First-principles data

* InSb3Se3Te3, 2D form: DFT-LDA (remark: doubtful) EA 4.9 eV
* vanadium ditelluride, 2D form: DFT (PBE) EA 4.8 eV
* Hf2ZrS3Se3, 2D form, uniaxial ε = +2% along the shortest lattice translation: DFT (PBEsol) EA 5.1 eV
* BiSbSe3, 2D form, biaxial strain ε∥ = -2%: DFT (PBE) EA 4.8 eV
* GeBiSbTe4, 2D form: revPBE (remark: doubtful) EA 4.9 eV
* ZrSSe, 2D form: HSE06 hybrid DFT EA 5.5 eV
* In2Sb2STe5, sheet, on the lattice of Bi2Sb2STe5: optB88-vdW (remark: doubtful) EA 5.3 eV
* MoW2S3Se3, 2D form: DFT (PBE) (remark: doubtful) EA 4.2 eV
* HfZrS4, 2D form, biaxial strain ε∥ = +2%: HSE06 hybrid DFT EA 5.0 eV
* BiSb5Te9, 2D form: PBE+D3(BJ) EA 4.4 eV
* cadmium(II) chloride, 2D form: PBEsol+D3 EA 3.7 eV
* VSSe, sheet, +1% biaxial strain in its plane: PBE+U (remark: doubtful) EA 6.3 eV